Simulation summary

| Compound | Space group | Functional | Result |
|---|---|---|---|
| monoclinic MnY₂O₂Se₂ | C2/m | DFT (r2SCAN) | Se 4p orbital occupancy per atom 4.9; occupied Se 4p band center relative to the valence band maximum -2.81 eV |
| tetragonal Au₃PtBa₂Sb₄ | P-4m2 | r²SCAN+rVV10 | Ba 5p orbital occupancy per atom 6.0; band center ε_5p − EF of occupied Ba states -13.81 eV; Pt 5d orbital occupancy per atom 9.2; band center ε_5d − EF of occupied Pt states -2.98 eV; Au 5d orbital occupancy per atom 9.7; band center ε_5d − EF of occupied Au states -5.13 eV |
| monoclinic Bi₃Pt₂Sb | P2₁ | r²SCAN+rVV10 | Pt 5d orbital occupancy per atom 9.0; band center ε_5d − EF of occupied Pt states -3.64 eV; Bi 6s orbital occupancy per atom 1.8; band center ε_6s − EF of occupied Bi states -11.00 eV; Bi 6p orbital occupancy per atom 3.1; band center ε_6p − EF of occupied Bi states -3.09 eV |
| tetragonal Sn₂In | I4/mmm | DFT (r2SCAN) | Sn 5p orbital occupancy per atom 2.2; band center ε_5p − EF of occupied Sn states -3.28 eV |
| monoclinic ZrIn₂I₄Cl₂ | C2/m | r²SCAN+rVV10 | Cl 3p orbital occupancy per atom 5.4; occupied Cl 3p band center relative to the valence band maximum -2.79 eV |
| monoclinic EuRbAsS₃ | P2₁/c | r²SCAN+rVV10 | Rb 4p orbital occupancy per atom 6.0; occupied Rb 4p band center relative to the valence band maximum -12.37 eV; Eu 5d orbital occupancy per atom 1.4; Eu 4f orbital occupancy per atom 6.9; occupied Eu 4f band center relative to the valence band maximum -0.11 eV; As 4s orbital occupancy per atom 1.7 |
| orthorhombic IrYSi₂ | Immm | DFT (r2SCAN) | Y 4d orbital occupancy per atom 2.2; band center ε_4d − EF of occupied Y states -2.97 eV; Ir 5d orbital occupancy per atom 8.1; band center ε_5d − EF of occupied Ir states -3.48 eV; Si 3p orbital occupancy per atom 2.8; band center ε_3p − EF of occupied Si states -3.58 eV |
| monoclinic SnSc₆As₂S₃ | C2/m | DFT (r2SCAN) | As 4s orbital occupancy per atom 1.6; band center ε_4s − EF of occupied As states -11.53 eV; As 4p orbital occupancy per atom 4.1; band center ε_4p − EF of occupied As states -3.36 eV; S 3p orbital occupancy per atom 4.8; band center ε_3p − EF of occupied S states -5.29 eV |
| Cs3CuTeS9 | Cmce | r²SCAN+rVV10 | Cs 5p orbital occupancy per atom 6.0; occupied Cs 5p band center relative to the valence band maximum -8.47 eV; Cu 3d orbital occupancy per atom 9.7; occupied Cu 3d band center relative to the valence band maximum -1.67 eV; Te 5s orbital occupancy per atom 1.7; occupied Te 5s band center relative to the valence band maximum -12.51 eV |
| Y8PtGa2 | C2/m | DFT (r2SCAN) | Y 4d orbital occupancy per atom 2.0; band center ε_4d − EF of occupied Y states -1.44 eV; Pt 5d orbital occupancy per atom 8.9; band center ε_5d − EF of occupied Pt states -3.86 eV; Ga 4s orbital occupancy per atom 1.2; band center ε_4s − EF of occupied Ga states -6.30 eV |
| orthorhombic Pd₄FeTi | Cmmm | DFT (r2SCAN) | Ti 3d orbital occupancy per atom 2.7; band center ε_3d − EF of occupied Ti states -2.57 eV; Fe 3d orbital occupancy per atom 6.5; band center ε_3d − EF of occupied Fe states -3.20 eV; Pd 4d orbital occupancy per atom 9.3; band center ε_4d − EF of occupied Pd states -3.26 eV |
| orthorhombic Ga₆Ni₅ | Immm | DFT (r2SCAN) | Ni 3d orbital occupancy per atom 8.9; band center ε_3d − EF of occupied Ni states -2.26 eV; Ga 4s orbital occupancy per atom 1.1; band center ε_4s − EF of occupied Ga states -7.63 eV; Ga 4p orbital occupancy per atom 2.3; band center ε_4p − EF of occupied Ga states -4.59 eV |
| orthorhombic InBi₃Se₆ | Cmc2₁ | r²SCAN+rVV10 | Bi 6s orbital occupancy per atom 2.0; occupied Bi 6s band center relative to the valence band maximum -10.04 eV; Bi 6p orbital occupancy per atom 2.3; In 5s orbital occupancy per atom 1.0; occupied In 5s band center relative to the valence band maximum -6.00 eV; In 5p orbital occupancy per atom 1.6 |
| monoclinic Al₄La₃Ge₂ | C2/m | DFT (r2SCAN) | Ge 4s orbital occupancy per atom 1.2; band center ε_4s − EF of occupied Ge states -9.20 eV; Ge 4p orbital occupancy per atom 3.0; band center ε_4p − EF of occupied Ge states -2.89 eV |
| tetragonal Pt₂LaAs₂ | P4/nmm | DFT (r2SCAN) | La 5d orbital occupancy per atom 2.1; band center ε_5d − EF of occupied La states -3.11 eV; La 4f orbital occupancy per atom 0.2; band center ε_4f − EF of occupied La states -2.08 eV; Pt 5d orbital occupancy per atom 8.8; band center ε_5d − EF of occupied Pt states -3.87 eV |
| tetragonal Ti₂Pu₂O₅Se₂ | I4/mmm | DFT (r2SCAN) | Pu 6d orbital occupancy per atom 1.5; band center ε_6d − EF of occupied Pu states -4.14 eV; Pu 5f orbital occupancy per atom 5.2; band center ε_5f − EF of occupied Pu states -1.10 eV; Ti 3d orbital occupancy per atom 2.0; band center ε_3d − EF of occupied Ti states -5.65 eV |
| rhombohedral Cu₂RhSr | R3m | DFT (r2SCAN) | Rh 4d orbital occupancy per atom 8.8; band center ε_4d − EF of occupied Rh states -2.03 eV; Cu 3d orbital occupancy per atom 9.8; band center ε_3d − EF of occupied Cu states -2.85 eV |
| La4Au3In | Pmm2 | DFT (r2SCAN) | La 5d orbital occupancy per atom 2.2; band center ε_5d − EF of occupied La states -2.05 eV; La 4f orbital occupancy per atom 0.2; band center ε_4f − EF of occupied La states -1.81 eV; Au 5d orbital occupancy per atom 9.5; band center ε_5d − EF of occupied Au states -4.97 eV |
| tetragonal RhVH | P4/mmm | DFT (r2SCAN) | V 3d orbital occupancy per atom 3.9; band center ε_3d − EF of occupied V states -2.09 eV; Rh 4d orbital occupancy per atom 8.2; band center ε_4d − EF of occupied Rh states -3.19 eV; H 1s orbital occupancy per atom 1.1; band center ε_1s − EF of occupied H states -8.20 eV |
| rhombohedral HfCe₃K₃S₈ | R-3m | r²SCAN+rVV10 | S 3p orbital occupancy per atom 4.8; occupied S 3p band center relative to the valence band maximum -3.23 eV |
| triclinic C₂H₁₀Ga₂Ge₄N₂O₁₂ | P-1 | r²SCAN+rVV10 | N 2p orbital occupancy per atom 3.9; occupied N 2p band center relative to the valence band maximum -6.25 eV; H 1s orbital occupancy per atom 0.6; occupied H 1s band center relative to the valence band maximum -5.26 eV; Ga 4s orbital occupancy per atom 0.5; occupied Ga 4s band center relative to the valence band maximum -5.31 eV |
| orthorhombic CuRbS | Pnma | r²SCAN+rVV10 | Rb 4p orbital occupancy per atom 6.0; occupied Rb 4p band center relative to the valence band maximum -11.14 eV; Cu 3d orbital occupancy per atom 9.7; occupied Cu 3d band center relative to the valence band maximum -1.83 eV; S 3p orbital occupancy per atom 5.2; occupied S 3p band center relative to the valence band maximum -2.69 eV |
| monoclinic C₅H₅AgN₂O₄ | C2/c | r²SCAN+rVV10 | N 2p orbital occupancy per atom 2.7; occupied N 2p band center relative to the valence band maximum -7.79 eV; H 1s orbital occupancy per atom 0.7; occupied H 1s band center relative to the valence band maximum -7.04 eV |
| trigonal Pb₂Ti₆O | P-3m1 | DFT (r2SCAN) | O 2p orbital occupancy per atom 4.9; band center ε_2p − EF of occupied O states -7.55 eV |